crystal & space group & system & method & remark & result & observed \\
\hline
rhombohedral intermetallic IrCu & R$\bar{3}$m, no. 166 & input structure in space group C2/m & WC & - & mean Fermi speed 3.829 10⁵ m/s & - \\
cubic Ag & Fm$\bar{3}$m, no. 225 & - & PBE & - & mean Fermi speed 14.23 10⁵ m/s; Drude ħω_p (rms average over x, y and z) 9.245 eV; direction-averaged ρλ 8.316 10⁻¹⁶ Ω m² & plasma energy 9 eV (approximate, Drude plasma energy) \\
hexagonal ordered Hf$_{0.5}$Zr$_{0.5}$N & P$\bar{6}$m2, no. 187 & under uniaxial strain of +2.4% in the [0001] direction & PBE & doubtful & mean Fermi speed 5.520 10⁵ m/s & - \\
orthorhombic CaCuOSe & Pmmm, no. 47 & using the CaCuOS cell parameters & PBE+U & - & mean Fermi speed 5.552 10⁵ m/s & - \\
orthorhombic intermetallic Ru$_3$Ir & Pmm2, no. 25 & - & LDA & doubtful & mean Fermi speed 5.414 10⁵ m/s & - \\
hexagonal InBP$_2$ & P$\bar{6}$m2, no. 187 & - & r2SCAN+SOC & - & mean Fermi speed 2.851 10⁵ m/s & - \\
trigonal GaAlNAs & P3m1, no. 156 & ε$_{biax}$ = -3% in the (0001) plane & WC & - & mean Fermi speed 3.979 10⁵ m/s & - \\
trigonal TaWCN & P3m1, no. 156 & - & LDA (VWN) & doubtful & mean Fermi speed 4.235 10⁵ m/s & - \\
NiAs-type MoN & P6$_3$/mmc, no. 194 & - & PBEsol & doubtful & mean Fermi speed 3.781 10⁵ m/s & - \\
orthorhombic intermetallic MgHfZr$_2$ & Pmm2, no. 25 & - & PBEsol & doubtful & mean Fermi speed 1.997 10⁵ m/s & - \\
tetragonal ordered RuGe$_{0.5}$Si$_{0.5}$ & P4/mmm, no. 123 & ε$_{biax}$ = +1% in the (110) plane & revTPSS & doubtful & mean Fermi speed 7.636 10⁵ m/s & - \\
hexagonal hafnium nitride (HfN) & P6$_3$/mmc, no. 194 & - & PBEsol & doubtful & mean Fermi speed 5.022 10⁵ m/s & - \\
cubic ReO$_3$ & - & - & PBE & - & mean Fermi speed 8.486 10⁵ m/s & - \\
tetragonal intermetallic Zr$_2$Au & I4/mmm, no. 139 & - & r2SCAN & - & mean Fermi speed 4.487 10⁵ m/s & - \\
MoTaN2 & P4/mmm & - & PBE & - & mean Fermi speed 5.913 10⁵ m/s & - \\
simple cubic Sb & - & 2 GPa & PBEsol & - & mean Fermi speed 16.33 10⁵ m/s & - \\
Ti2NTe & Pmm2 & on the lattice of Hf2NTe & LAK & doubtful & mean Fermi speed 2.685 10⁵ m/s & - \\
CdHgTe2 & P-6m2 & - & RPBE & - & mean Fermi speed 2.736 10⁵ m/s & - \\
rhombohedral CuAsTe$_2$ & R$\bar{3}$m, no. 166 & - & PBEsol & doubtful & mean Fermi speed 8.523 10⁵ m/s & - \\
hcp Pd & - & - & WC+SOC & doubtful & mean Fermi speed 2.279 10⁵ m/s & - \\
rhombohedral GeTiN$_2$ & R$\bar{3}$m, no. 166 & 15 GPa & PBE & - & mean Fermi speed 3.144 10⁵ m/s & - \\
rock-salt SnSb & Fm$\bar{3}$m, no. 225 & - & PBE & - & mean Fermi speed 12.58 10⁵ m/s; G$_H$ 26.58 GPa; E$_{VRH}$ 67.59 GPa; C11 118.4 GPa; C12 14.72 GPa; C44 16.41 GPa & - \\
B2 AlCo & Pm$\bar{3}$m, no. 221 & - & PBE & doubtful & mean Fermi speed 2.818 10⁵ m/s & - \\
HfMoN2 & P-3m1 & - & PBE & - & mean Fermi speed 3.783 10⁵ m/s & - \\